At the ωB97M-V/SMD//B3LYP-D4 level, Si-Si bond cleavage in SiH$_2$(SiH$_3$)-SiH$_3$ (a cluster model of silicon) by HF$_2$⁻ in aqueous solution (no additional explicit waters, 1 M etchant, associative pathway) (remark: this method missed its lab check; with so few waters the barrier may be far off) shows a Gibbs energy of activation at 25 °C taken as the largest increase from the reactants or any preceding minimum of 73.6 kJ/mol, a lg(k/s⁻¹) per bond from Eyring theory at 25 °C and c(etchant) = 1 mol/L of -0.1 and a log_10 of the per-bond second-order Eyring rate constant (M⁻¹ s⁻¹) at 25 °C in the dilute limit of -0.1.
According to LC-ωPBE-D3(BJ)/SMD//B3LYP-D4, Cd–Se bond cleavage in Cd(OH)(H$_2$O)$_2$-SeH (a cluster model of CdSe) by OH⁻ in aqueous solution (hydrolysis reaction, 3 additional explicit waters, etchant concentration 1 mol/L) (remark: this method missed its lab check; the metal has fewer neighbors than in many solids, so may react far more easily than its film; the metal may hold too few waters; ωB97M-V's barriers on metals are below measured ones) has a Gibbs energy of activation at 25 °C taken as the largest increase from the reactants or any preceding minimum of 57.3 kJ/mol and a lg(k/s⁻¹) per bond from Eyring theory at 25 °C and c(etchant) = 1 mol/L of 2.8.
According to LC-ωPBE-D3(BJ)/SMD//B3LYP-D4, aq. H$_2$O$_2$ oxidation of GeH$_2$(SiH$_3$)-SiH$_3$ (Ge-Si bond, SiGe cluster model) (microsolvated by 4 additional waters, etchant at 1 mol L⁻¹, alternative to the lowest-energy path found, oxidation in a single step) (remark: this method missed its lab check; ωB97M-V's barriers for Ge and SiGe are far above those from measured etch rates) has a Gibbs energy of activation at 25 °C taken as the largest increase from the reactants or any preceding minimum of 159.7 kJ/mol.
According to r2SCAN-D4/SMD//B3LYP-D4, the Si-N bond-breaking reaction in wet etching of silicon nitride (modeled as a Si(OH)3-NHSi(OH)3 cluster) by aqueous OH⁻ with N(CH3)4⁺ (reactants plus 3 explicit H2O, preformed etchant complex conc. 1 M, associative mechanism) (remark: this method missed its lab check; ωB97M-V's Si-N barriers are far below those from measured etch rates) has a Gibbs energy of activation at 25 °C taken as the largest increase from the reactants or any preceding minimum of 48.4 kJ/mol and a log10 of the Eyring rate constant per bond (s⁻¹) at 25 °C and 1 M preassociated etchant of 4.3.
At the LC-ωPBE-D3(BJ)/SMD//B3LYP-D4 level, the aqueous cleavage of the Si-O bond of Si(OSi(OH)3)(OH)2-OSi(OH)3 (a cluster model of SiO2) by water (helped by H3PO4) (plus 3 explicit H2O, etchant conc. 1 M, proceeding associatively on a path other than the lowest found) (remark: this method missed its lab check) shows a Gibbs energy of activation at 25 °C taken as the largest increase from the reactants or any preceding minimum of 77.8 kJ/mol.
At the ωB97M-V/SMD//B3LYP-D4 level, F⁻-mediated scission, with NH$_4$⁺ present, of the Ge-Ge σ bond in Ge(GeH$_3$)$_2$(OH)-GeH$_3$ in water (cluster model of germanium) (associative mechanism, not the lowest pathway located, 3 additional explicit waters, preformed etchant complex at 1 mol/L) (remark: this method missed its lab check; rough, as a constrained structure stands in for a saddle; ωB97M-V's barriers for Ge and SiGe are far above those from measured etch rates) shows a Gibbs energy of activation at 25 °C taken as the largest increase from the reactants or any preceding minimum of 130.8 kJ/mol.
At the ωB97M-V/SMD//B3LYP-D4 level, the aqueous cleavage of the In-O bond of InF2(H2O)-OIn(OH)2(H2O) (a cluster model of In2O3) by HCl (3 further explicit waters, etchant at 1 mol/L, its parts already together, a path on which the metal first binds the new group) (remark: this method missed its lab check; the metal has fewer neighbors than in many solids, so may react far more easily than its film; the metal may hold too few waters; ωB97M-V's barriers on metals are below measured ones; forms with a further bridge, which can be much lower, were left out) shows a Gibbs energy of activation at 25 °C taken as the largest increase from the reactants or any preceding minimum of 39.0 kJ/mol and a log10 of the Eyring rate constant per bond (s⁻¹) at 25 °C and 1 M preassociated etchant of 6.0.
According to ωB97M-V/C-PCM//B3LYP-D4, the aqueous oxidation of the Si(OH)-Si back bond at a corner site of an H-capped Si10 cluster modelling silicon (111), by ClO⁻ (with 3 more explicit water molecules and 1 mol dm⁻³ etchant, oxidation in more than one step, not the most favourable route found) (remark: this method missed its lab check; only the oxidant's O transfer was searched, and its Cl transfer may be much faster) has a Gibbs energy of activation at 25 °C taken as the largest increase from the reactants or any preceding minimum of 49.5 kJ/mol.
According to ωB97M-V/SMD//B3LYP-D4, the aqueous cleavage of the Si-H bond of Si-H at a corner of a ten-atom cage cut from silicon and capped with H, as on a (111) face (a cluster model of silicon) by water (helped by H3PO4) (3 additional explicit water molecules, 1 M etchant, associative mechanism) (remark: this method missed its lab check) has a Gibbs energy of activation at 25 °C taken as the largest increase from the reactants or any preceding minimum of 161.7 kJ/mol, a lg(k/s⁻¹) per bond from Eyring theory at 25 °C and c(etchant) = 1 mol/L of -15.5 and a log_10 of the per-bond second-order Eyring rate constant (M⁻¹ s⁻¹) at 25 °C in the dilute limit of -15.5.
At the ωB97M-V/SMD//B3LYP-D4 level, the aqueous cleavage of the Si-H bond of Si(OSiH3)2(SiH3)-H (a cluster model of silicon's native oxide) by F⁻ with NH4⁺ (3 additional explicit water molecules, 1 M preassociated etchant, associative pathway) (remark: this method missed its lab check) shows a Gibbs energy of activation at 25 °C taken as the largest increase from the reactants or any preceding minimum of 63.0 kJ/mol and a log10 of the Eyring rate constant per bond (s⁻¹) at 25 °C and 1 M preassociated etchant of 1.8.
At the LC-ωPBE-D3(BJ)/SMD//B3LYP-D4 level, the aqueous cleavage of the Si-N bond of Si(NH2)3-N(CH3)SiH3 (a cluster model of SiCN) by HF with H3O⁺ (3 further explicit waters, etchant at 1 mol/L, its parts already together, an alternative to the lowest path found, associative path) (remark: this method missed its lab check; rough, as a constrained structure stands in for a saddle; ωB97M-V's Si-N barriers are far below those from measured etch rates) shows a Gibbs energy of activation at 25 °C taken as the largest increase from the reactants or any preceding minimum of 57.2 kJ/mol.
At the ωB97M-V/SMD//B3LYP-D4 level, rupture of the Si–N linkage of Si(CH$_3$)(OH)$_2$-NHSiH$_3$ (a molecular model of SiCN) on attack by HF together with H$_3$PO$_4$ in water (3 additional explicit water molecules, 1 M preassociated etchant, associative pathway) (remark: this method missed its lab check; ωB97M-V's Si-N barriers are far below those from measured etch rates) shows a Gibbs energy of activation at 25 °C taken as the largest increase from the reactants or any preceding minimum of 35.2 kJ/mol and a log10 of the Eyring rate constant per bond (s⁻¹) at 25 °C and 1 M preassociated etchant of 6.6.
According to r2SCAN-D4/SMD//B3LYP-D4, the aqueous cleavage of the Si-O bond of Si(OSiH3)F2-OSiH3 (a cluster model of SiO2) by water (no further explicit waters, etchant at 1 mol/L, direct path with no adduct) (remark: this method missed its lab check) has a Gibbs energy of activation at 25 °C taken as the largest increase from the reactants or any preceding minimum of 117.3 kJ/mol and a decadic logarithm of the Eyring–Polanyi rate per bond in s⁻¹ at 25 °C in neat water of -7.8.
At the ωB97M-V/C-PCM//B3LYP-D4 level, the rupture of the Si–H bond on acid (H$_3$O⁺) hydrolysis of SiF$_3$-H in water (plus 3 explicit H2O, etchant conc. 1 M, proceeding associatively on a path other than the lowest found) (remark: this method missed its lab check; probably too high, as the hydronium must stay beside the bond) shows a Gibbs energy of activation at 25 °C taken as the largest increase from the reactants or any preceding minimum of 118.5 kJ/mol.
At the PBE0-D3(BJ)/SMD//B3LYP-D4 level, OH⁻ etching of the Si–Sb bond of SiF$_3$–SbH$_2$ in water, a cluster representation of antimony-doped silicon (3 additional explicit water molecules, 1 M etchant, associative mechanism) (remark: this method missed its lab check) shows a Gibbs energy of activation at 25 °C taken as the largest increase from the reactants or any preceding minimum of 36.3 kJ/mol and a lg(k/s⁻¹) per bond from Eyring theory at 25 °C and c(etchant) = 1 mol/L of 6.4.
At the LC-ωPBE-D3(BJ)/SMD//B3LYP-D4 level, water-induced Cd–Se bond scission in aqueous Cd(OH)(H$_2$O)$_2$-SeH (a molecular model of CdSe) (hydrolysis in pure water, 3 additional explicit water molecules) (remark: this method missed its lab check; the metal has fewer neighbors than in many solids, so may react far more easily than its film; the metal may hold too few waters; ωB97M-V's barriers on metals are below measured ones) shows a Gibbs energy of activation at 25 °C taken as the largest increase from the reactants or any preceding minimum of 54.5 kJ/mol and a decadic logarithm of the Eyring–Polanyi rate per bond in s⁻¹ at 25 °C in neat water of 3.2.